First-principles data

AlGd$_3$O$_6$ (Cmc2$_1$) was studied in r2SCAN, where its one-dimensional rms displacement of Gd atoms at 298 K equals 0.065 Å, its one-dimensional rms displacement of Al atoms at 298 K equals 0.065 Å and its one-dimensional rms displacement of O atoms at 298 K equals 0.078 Å.
Within HSE06+SOC, conduction electrons in Al$_2$Cu$_2$TeS$_3$ (C2) is found to have a thermopower S with 1e+18 carriers/cm³ at 600 K of -424 μV/K, a thermopower S with 1e+19 carriers/cm³ at 600 K of -233 μV/K and a thermopower S with 1e+20 carriers/cm³ at 600 K of -97 μV/K.
InSi23 (Pm-3n) (at 600 K) was studied in r2SCAN, where its frequency below which phonons contribute 50% of κ$_L$ equals 84 1/cm and its frequency below which phonons contribute 90% of κ$_L$ equals 234 1/cm.
Within r2SCAN, Ca$_2$SiO$_3$Cl$_2$ (I4/m) is found to have a spontaneous electric polarisation (P$_s$) of 0.0 μC/cm2.